First-principles data

Formula  Symmetry  System  expt.  Theory  Remark  Result
NaLaZr2O6  Imm2  ε_biax = +3.6% in the (001) plane  -  DFT-PBEsol  without LO-TO splitting  highest zone-center phonon frequency 748 cm⁻¹
VNb2CN2  P3m1  -  -  PET-OMAD-S (machine-learned potential)  -  volume 10.0 Å³ per atom
Sn4S5Se3  Cm  -  -  DFT (LDA)  -  mean electron effective mass 0.34 electron masses
MnFeNi  P3m1  -  -  DFT (LDA)  -  volume 9.9 Å³ per atom
Cd6Se5Te  Cm  ε_biax = +0.75% in the (010) plane  -  DFT-PBEsol  -  calculated smallest direct gap 0.234 eV
SiGe  Pmma  ε_biax = +2% in the (010) plane  -  GFN1-xTB (tight binding)  -  lowest optical phonon at the zone centre (negative if imaginary) 89.16 cm⁻¹
SnSiC2  P3m1  +1.2% biaxial strain in the (0001) plane  -  DFT-HSE06  -  calculated band gap 1.97 eV
roquesite (CuInS2)  -  uniaxial strain ε = +0.75% along [110]  unstrained CuInS2 (chalcopyrite, I-42d): band gap = 1.53 eV (300 K)  DFT-PBEsol  -  calculated band gap 0.00 eV